First-principles data

| crystal | space group | case | functional | result |
|---|---|---|---|---|
| Ni₂Co₂PdPt | Imm2 | - | PBEsol+SOC | total magnetic moment per atom 0.91 Bohr magnetons per atom |
| LaHS₂ | P2₁/m | -3% [100] uniaxial strain, lateral dimensions fixed | HSE06 | calculated band gap 3.29 eV |